Calculated properties

We ran r²SCAN on the Σ = 3 (22-1)/(001) asymmetrical tilt boundary about [1-10] in silicon with the diamond cubic structure (remark: not checked against measurements) and found that its W_sep (work of separation) is 2.59 J m⁻².
When indium on a lattice site (In_C) in C (Fd-3m) (in its lowest form at each charge) is calculated with r²SCAN, the acceptor ionization energy (0/−1) is 1.27 eV, the rate of change with pressure of E_T − E_V for the (0/-1) level is 2 meV/GPa and the shift per unit pressure of the (0/-1) trap depth measured from the conduction band edge, E_C − E_T is 3 meV/GPa.
When an O atom (bonded to 1 In, 1 Ga and 2 Zn; 3.98 Å from the defect) at interstitial H (charge -1; as H on metal; nearest metals In at 1.8 Å, In at 2.0 Å, In at 3.0 Å, Ga at 3.0 Å and Zn at 3.2 Å) in amorphous phase of In-Ga-Zn-O with 2:1:2 cation stoichiometry is calculated with r²SCAN (remark: such values missed their lab check; a learned potential made the glass; usually not the lowest form at this charge), the NQCC C_Q for ¹⁷O is 3.43 MHz and the EFG tensor asymmetry is 0.62.
When oxygen vacancy near the interface of (0001)-oriented Al0.25Ga0.75N with Al2O3 (3.9 Å into the amorphous Al2O3 from interface 2, the N face, (000-1), of Al0.25Ga0.75N against Al2O3, at a site bonded to 4 Al) is calculated with HSE06 (remark: one site in one model; this method missed its lab check), the Fermi-contact term A_iso for Al-27, atom of highest spin density, q = +1 is 146.1 MHz.